Simulation summary

Compound & System & Functional & Remark & Change in the same atom's Si 2p binding energy on introducing the defect [eV] & Initial-state contribution to the Si 2p core-level shift relative to the same atom without the defect [eV] & Final-state term of ΔE$_B$(Si 2p) relative to the same atom in the defect-free model [eV] \\
\hline
structural model 2 of SiO$_2$ on (001)-oriented Si & Si atom (bonded to 3 O at 1.62 to 1.64 Å and 1 Si at 2.43 Å; 1.3 Å from the defect's centre; 2.9 Å into the amorphous SiO2 from the interface) at an O vacancy (charge 0; 3.9 Å into the amorphous SiO2 from the interface) in a stack & PBEsol ΔSCF on HSE06 geometries & atoms' shifts narrowly missed their lab check; one small model of the interface; the frozen core made Si's shifts 12% too large in test molecules & -0.45 & -0.01 & -0.44 \\